Simulation summary

Formula  Space group  Case  Method  Remark  Result
the reaction CH2CCHC* → CH2C* + CHC* on Ir(111) precovered with 3.9 O per nm²  -  1.03 nm² cell  optB88-vdW//rev-vdW-DF2  the same calculation in rev-vdW-DF2 missed its lab check on clean surfaces' barriers  activation barrier from the adsorbed reactant 1.46 eV; reverse activation barrier from the separately adsorbed products 0.89 eV; energy of the transition state less that on the clean surface, both relative to the gas 0.36 eV
HfZrO₄  Pc  rhodium incorporated on the hafnium sublattice, net spin 1 μB at charge -2 and 0 μB at charge -3, in a metastable form at charge -2  DD-r2SCAN  -  mass-weighted displacement ΔQ between the charge states (-2/-3) 3.14 amu^½ Å; largest displacement of an atom between the charge states (-2/-3) 0.43 Å
F on N's site with added H near the interface of Si3N4 on the polar faces of GaN  -  3.2 Å into the GaN from interface 1, the Ga face, (0001), of GaN against Si3N4  HSE06 hybrid DFT  one site in one model; its depth differs with its charge  net spin moment (charge state +2) 1 μB; largest Hirshfeld spin of one atom, on Ga (charge state +2) 0.36 μB
gas-phase dissociative electron attachment e⁻ + PdCpH → PdH + Cp⁻  -  -  r2SCAN-D4//ωB97X-D3(BJ)  not checked against measurements  thermochemical threshold energy at 0 K 0.43 eV
Hf0.5Zr0.5O2/SiO2 on Si(001)  -  O atom (bonded to 2 Hf at 1.97 to 2.31 Å and 1 Zr at 2.16 Å; 3.5 Å from the defect's centre; 2.3 Å into the amorphous Hf0.5Zr0.5O2 from the SiO2/Hf0.5Zr0.5O2 interface nearest the channel's lower face) at interstitial H (charge -1; 4.4 Å into the amorphous Hf0.5Zr0.5O2 from the SiO2/Hf0.5Zr0.5O2 interface nearest the channel's lower face) in a stack  HSE06 ΔSCF  atoms' shifts narrowly missed their lab check; one small model of the interface; includes a wider rearrangement of the stack; includes this model's interface dipole; not converged with the cell's size  core-level O 1s binding-energy shift (relative to the mean line inside the amorphous SiO2 on the channel's upper face without the defect) -2.00 eV
(V_O + H) near the interface of cation-terminated In₀.₅Ga₀.₅As(001) with overlying Al₂O₃  -  0.1 Å into the In0.5Ga0.5As from interface 1, the upper cation-terminated (001) face of In0.5Ga0.5As against Al2O3  HISS  one site in one model; the passivant doesn't stay bonded at the defect; not checked against measurements  passivation reaction energy (negative if exothermic) exchanging atoms with H2 molecules (Fermi level at mid-gap of In0.5Ga0.5As) -0.19 eV
non-crystalline In-Zn oxide of metal composition In:Zn = 1:3  -  O atom (neighbours Zn at 1.99 Å (which has 5 O), Zn at 2.01 Å (4 O), Zn at 2.07 Å (4 O), In at 2.09 Å (6 O); 2.42 Å from the defect) at interstitial H (charge -1; as H on metal; nearest metals Zn at 1.6 Å, In at 1.9 Å, Zn at 2.7 Å, Zn at 3.0 Å and Zn at 3.1 Å)  r2SCAN meta-GGA  such values missed their lab check; a learned potential made the glass; usually not the lowest form at this charge  quadrupole coupling C_Q of ¹⁷O 4.95 MHz; field-gradient asymmetry η 0.48
Re on Cu's site in amorphous Cu50Ta50  -  mean over sites  RPBE on r2SCAN geometries  not checked against measurements; a learned potential made the glass; only 2 sites gave a value; sites were chosen for an easy hop of the host's atom  binding energy to a neighbouring Cu vacancy (positive if they attract) 0.02 eV; barrier to hop into a neighbouring Cu vacancy 0.69 eV
non-crystalline Ga-Zn oxide of metal composition Ga:Zn = 1:5  -  Zn atom (neighbours O at 1.92, 1.99 and 2.03 Å; H at 1.71 Å; nearest metal Zn at 2.93 Å; 1.71 Å from the defect) at an O vacancy holding one H (charge 0; as H on metal; the missing O was bonded to 5 Zn; nearest metals Zn at 2.0 Å, Zn at 2.2 Å, Zn at 2.2 Å, Zn at 2.4 Å and Zn at 2.5 Å)  r2SCAN meta-GGA  a learned potential made the glass; it may ionize in a larger cell; this form is never the stable one in HSE06  net s spin on the atom (in its PAW sphere) 0.003 electrons; net p spin on the atom (in its PAW sphere) 0.006 electrons; net d spin on the atom (in its PAW sphere) 0.002 electrons
α-cristobalite SiO₂(101) slab bearing 4.9 single silanols (≡Si-OH) per square nanometer of surface  -  band of the O-H stretch of weakly hydrogen-bonded OH bonded to Hf and Si (one mode per cell) at the reacting site after the step Hf-O-H* + TiCl4 → Hf-O-TiCl3* + HCl (earlier: HfCl4 binds at O-H and loses Cl as HCl, then H2O replaces the grafted group's Cl with OH, releasing HCl (three times)), 1.6 nm² cell  rev-vdW-DF2  such values missed their lab check in r2SCAN+rVV10; the product may have lower forms  harmonic wavenumber 3399 cm-1
decomposition of surface-bound CHNH to surface-bound HCN and hydrogen adatom on Pt(111)  -  -  rev-vdW-DF2  not checked against measurements  reaction energy (each species adsorbed separately) 0.52 eV
adsorbate-free rutile-type TiO₂(110)  -  reaction Ti* + TaF5(g) → [1 Ta in Ti's place, with 1 F adsorbed]* + TiF4(g) at a top Ti atom (originally bonded to 5 O), 1.15 nm² cell  HSE06-D3(BJ)//r2SCAN+rVV10  not checked against measurements; sensitive to the slab's thickness  reaction energy of the conversion -0.84 eV
GaAlAs2 (P-4m2) with Se on 6.25% of the As sites (1.4×10²¹ cm⁻³)  -  ordered alloy, periodic array of neutral dopants, at the undoped r2SCAN lattice, no spin-orbit coupling  LAK on r2SCAN geometries  the same calculation in HSE06 missed its lab check  rise of the absorption edge (undoped host with as many electrons in rigid bands) 0.372 eV; optical effective mass (undoped host with as many electrons in rigid bands) 0.386 m_e; unscreened plasma energy (undoped host with as many electrons in rigid bands) 2.21 eV
c-In₂O₃  -  silicon–silicon defect pair (Si_{In}–Si_{In}), charge +2, C1 symmetry, local vibrational mode: the 3rd highest of 8 found about its light atoms  r2SCAN meta-GGA  its lab check passed, but had no case like this; further local modes may be missing  harmonic wavenumber 800 cm-1; harmonic wavenumber (³⁰Si in place of ²⁸Si at both of the defect's Si) 791 cm-1
a free-standing (010) film of 6 cation layers cut from polar orthorhombic (Pca21) ZrO2  -  polar axis c, with 2 × (O added as a peroxide) on each face per 27 Å² cell  one-shot HSE06 on r2SCAN+rVV10 orbitals and geometries  not checked against measurements; the bare film is only metastable  energy change from the bare film (per O added as a peroxide, taking up O2, negative if favorable) 0.268 eV; change in ionisation energy from the bare film (from the bulk band edge, mean of both faces) 1.66 eV
non-crystalline In-Zn oxide of metal composition In:Zn = 2:1  -  O atom (bonded to 3 In and 1 Zn; 3.99 Å from the defect) at interstitial H (charge -1; as a hydroxyl; nearest metals Zn at 2.4 Å, In at 2.8 Å, In at 2.9 Å, In at 3.0 Å and In at 3.1 Å)  LAK on r2SCAN geometries  such values missed their lab check; a learned potential made the glass; metals trap two of the electrons, and in HSE06 such forms are almost never as stable as charge +1  quadrupole coupling C_Q of ¹⁷O 2.09 MHz
AlH3(N(CH3)3) adsorbed on Rh(111) precovered with 1.9 acac per nm²  -  1.57 nm² cell, acac: acetylacetonate  RPBE//rev-vdW-DF2  the same calculation in rev-vdW-DF2 missed its lab check on clean surfaces; it may split as it lands  adsorption energy (negative if bound) -2.06 eV
amorphous Ga-Zn oxide (Ga:Zn = 2:1)  -  O atom (neighbours Ga at 1.82 Å (which has 4 O), Ga at 1.92 Å (5 O), Ga at 1.94 Å (4 O); 2.7 Å from the defect) at an O vacancy (charge 0; the missing O was bonded to 2 Ga and 1 Zn; nearest metals Zn at 1.5 Å, Ga at 1.6 Å, Ga at 1.8 Å, Ga at 3.1 Å and Ga at 3.3 Å), 1 eV broadening, energy scale calibrated to ZnO's measured peak  LAK with a full core hole on r2SCAN geometries  not checked against measurements; a learned potential made the glass  peak cross-section of the O K-edge absorption (1st of 2 peaks) 1.33 Mb; peak cross-section of the O K-edge absorption (2nd of 2 peaks) 0.77 Mb
AlN(10-10), with one NH2 on each top Al and one H on each top N, after replacing 1.1 NH2 per nm² by Br  -  reaction NH2(surface) + HBr(g) → Br(surface) + NH3(g), 0.93 nm² cell  RPBE//r2SCAN+rVV10  not checked against measurements  mean reaction energy (from zero up to this coverage) -0.86 eV
the aqueous cleavage of the Si-Si bond of SiF3-SiH2BH3⁻ (a cluster model of boron-doped silicon) by OH⁻  -  3 further explicit waters, etchant at 1 mol/L, associative path  r2SCAN-D4/SMD//B3LYP-D4  this method missed its lab check; continuum solvation is poor at so high a charge  Gibbs energy of the reactant complex relative to the separated reactants (25 °C) 32.5 kJ/mol; Gibbs energy of the intermediate relative to the separated reactants (adduct, 25 °C) -28.9 kJ/mol; Gibbs energy of the second transition state relative to the separated reactants (Si-Si breaks and H transfer, 25 °C) 86.4 kJ/mol; Gibbs energy of the product complex relative to the separated reactants (25 °C) -148.6 kJ/mol
SiBr₃N(CH₃)₂(ads) on the mixed Mo–Si termination of tetragonal MoSi₂(110)  -  -  optB88-vdW//rev-vdW-DF2  the same calculation in rev-vdW-DF2 missed its lab check on binding energies; an adsorbate has partly split  harmonic free energy of adsorption at 10 Pa (200 °C) -0.97 eV; harmonic free energy of adsorption at 10 Pa (300 °C) -0.70 eV; harmonic free energy of adsorption at 10 Pa (400 °C) -0.43 eV
alpha-Al2O3  R-3c  C on Al's site next to Ge on Al's site, charge +1, spin 1/2, about C3 symmetry, nucleus: Al with 6 O at 1.82 to 2.16 Å, 2.99 Å from the atom with the most spin, mean of 3 alike  HSE06 hybrid DFT  the isotropic part lacks core polarization  principal ²⁷Al hyperfine value (smallest in size) 4.36 MHz; principal ²⁷Al hyperfine value (middle in size) 4.73 MHz; principal ²⁷Al hyperfine value (largest in size) 8.05 MHz
monoclinic HfO₂  -  vacancy–vacancy defect pair (V_{Hf}–V_{O}), on the O site with 3 Hf neighbours at a mean 2.08 Å, net spin 0 μB at charge -2 and 1 μB at charge -3, in a metastable form at charge -3  r2SCAN meta-GGA  from an extrapolated curve; such barriers missed their lab check, and real ones can be far lower  Marcus capture barrier (electron capture at charge -2) 0.23 eV
reaction Ru(dmbd)(CO)3* → Ru(dmbd)(CO)2* + CO* on Al-terminated RuAl(100) precovered with 1.2 dmbd per nm²  -  1.61 nm² cell, dmbd: 2,3-dimethylbutadiene  harmonic transition-state theory on RPBE//rev-vdW-DF2  the barrier may be far too high, as the path may not begin at the reactant's lowest pose; the saddle has no imaginary mode on a rigid slab; may be too fast, as any rise to the separated fragments isn't counted; the reactant is unbound in this method, so this means little  log10 of the forward rate constant in s⁻¹ (200 °C) -5.5; log10 of the forward rate constant in s⁻¹ (300 °C) -2.6; log10 of the forward rate constant in s⁻¹ (400 °C) -0.6
near-interfacial O_i defect in the SiO₂-on-4H-SiC(11-20) structure  -  0.6 Å into the amorphous SiO2 from interface 1, bonded to 2 Si at charge +2, bonded to 2 Si at charge -2, Fermi level at the VBM of 4H-SiC, against O2 molecules  HSE06 hybrid DFT  one site in one model; its rebonding leaves an atom further out short of a bond; not converged with the cell's size; its depth differs with its charge; not checked against measurements  formation energy (charge -2) 3.42 eV
IrSi  Pnma  interstitial fluorine atom, another low site, F next to 1 Si, 1.07 Å from the nearest ideal Si site  r2SCAN meta-GGA  -  shortest F-Si distance 1.68 Å
amorphous GeSe with one added Rh atom  -  Fermi level at mid-gap  PBEsol on r2SCAN geometries  not checked against measurements; a learned potential made the glass  most stable charge state 1 e
non-crystalline Ga-Zn oxide of metal composition Ga:Zn = 1:2  -  O atom (bonded to 1 Ga and 2 Zn; 3.75 Å from the defect) at an O vacancy holding one H (charge +1; as H on metal; the missing O was bonded to 1 Ga and 2 Zn; nearest metals Ga at 1.8 Å, Zn at 1.9 Å, Zn at 2.6 Å, Zn at 3.4 Å and Ga at 3.4 Å)  LAK on r2SCAN geometries  such values missed their lab check; a learned potential made the glass  quadrupole coupling C_Q of ¹⁷O 4.48 MHz
Ge  -  carbon–phosphorus defect pair (C_{Ge}–P_{Ge}), at the measured lattice, charge -1, C3v symmetry  HSE06 hybrid DFT  -  mean distance from C to 3 Ge neighbours (for the defect's C, 64-site cell, one k-point) 1.946 Å; mean distance from P to 3 Ge neighbours (for the defect's P, 64-site cell, one k-point) 2.366 Å
InN  -  erbium incorporated on the indium sublattice  HSE06 hybrid DFT  -  distance from the Er atom to its nearest neighbour, N (charge 0) 2.22 Å; displacement of the Er atom from the lattice site (charge 0) 0.02 Å
gaseous N2F2  -  name: difluorodiazene  binary-encounter-Bethe (BEB) theory on G0W0 levels//ωB97X-D3(BJ)  not checked against measurements  total electron-impact ionization cross section at 200 eV 4.93 Å²; total electron-impact ionization cross section at 500 eV 3.25 Å²; total electron-impact ionization cross section at 1000 eV 2.07 Å²
Zn₄SeS₃  P-43m  tin incorporated on the selenium sublattice, an ordered alloy  r2SCAN with HSE06 band edges  an unsure finite-size correction; the host's gap may be too narrow  transition level above valence band (+4/+1) 0.66 eV; transition level below conduction band (+4/+1) 2.38 eV